Calculated properties

Calculations on CsBaPO₄ in P2₁/m, #11 with r²SCAN yield a volume per atom of 20.4 A^3/atom. Calculations on MnSc₂O₄ in Fd3̄m, #227 with r2SCAN+U yield a volume per atom of 12.3 A^3/atom.